Simulation summary

rutile GeO2 (P42/mnm) doped with Sb on 4.17% of the Ge sites (1.5×10²¹ cm⁻³), periodic array of neutral dopants, at the undoped r2SCAN lattice, no spin-orbit coupling by LAK on r²SCAN geometries (remark: the same calculation in HSE06 missed its lab check) => optical m* for n-type carriers 0.480 m0, unscreened plasma energy ħω_p 2.07 eV